Simulation summary

monoclinic hafnium oxide, interstitial Rh atom ($\mathrm{Rh_{i}}$), charge +1 / DFT (r2SCAN) / mean Bader charge on 4 O atoms at 2.0 Å from the defect centre -1.23 e / mean Bader charge on 2 Hf atoms at 2.5 Å from the defect centre 2.57 e / mean Bader charge on 2 O atoms at 2.8 Å from the defect centre -1.35 e / mean Bader charge on 2 Hf atoms at 2.9 Å from the defect centre 2.64 e / mean Bader charge on 2 O atoms at 3.1 Å from the defect centre -1.35 e / mean Bader charge on 2 Hf atoms at 3.3 Å from the defect centre 2.65 e